Calculated properties

Within r2SCAN meta-GGA, Cu6PtO8 (C2/m, #12) is found to have a ΔH_f of -0.67 eV per atom.